First-principles data

| Crystal | Space group | Case | Functional | E_form [eV/atom] |
|---|---|---|---|---|
| SbB2O3F3 | P-1, #2 | - | r2SCAN+rVV10 | -2.5 |
| CuTiTaO5 | P21 | - | r2SCAN | -2.6 |
| magnesium thorium nitride MgThN2 | R-3m, #166 | - | r2SCAN | -1.3 |
| zirconium boride ZrB8 | C2/m, #12 | - | r2SCAN | -0.2 |
| calcium bismuth zirconium sulfide CaBi2ZrS6 | C2/m, #12 | - | r2SCAN | -1.2 |
| yttrium gallium phosphide Y2GaP3 | Imm2, #44 | - | r2SCAN+rVV10 | -1.4 |
| calcium iron ruthenium oxide CaFeRuO4 | Pnma, #62 | - | r2SCAN+U | -1.9 |
| barium copper nitride Ba4CuN3 | C2/m, #12 | - | r2SCAN | -0.5 |
| mercury tungsten oxide Hg2W9O27 | P-62m, #189 | - | HSE06 | -2.0 |
| MnAu2Sn3 intermetallic | P3m1, #156 | - | r2SCAN | -0.1 |
| AgVNO5 | C2, #5 | spin-unpolarized | r2SCAN+U+rVV10 | -1.2 |
| CsMn4AsS3 | Cmcm, #63 | - | HSE06 | -1.0 |